Calculated properties

## GaSn2Sb in No. 122
r2SCAN+rVV10 results
bulk modulus: 47 GPa

## ZnSnAsP in No. 9
r2SCAN meta-GGA results
bulk modulus: 68 GPa

## Sr2Pd6GaP in No. 166
r2SCAN meta-GGA results
bulk modulus: 96 GPa

## BaNiBi2 in No. 63
r2SCAN+rVV10 results
bulk modulus: 55 GPa